Calculated properties

At the r²SCAN on HSE06 geometries level, a molybdenum-for-hafnium substitution in baddeleyite-type HfO2 (charge +1, spin 1/2, about C1 symmetry, nucleus: Mo with 7 O at 1.89 to 2.26 Å, part of the defect and with the most spin) (remark: not checked against measurements) shows a quadrupole coupling eQVzz/h of ⁹⁵Mo of 10.0 MHz.
At the DD-PBE0 on HSE06 geometries level, substitutional molybdenum in diamond cubic Si (Fd-3m) (charge -1, spin 1/2, about D2d symmetry, nucleus: Mo with 4 Si at 2.41 Å, part of the defect and with the most spin) (remark: not checked against measurements) shows a quadrupole coupling eQVzz/h of ⁹⁵Mo of -2.97 MHz.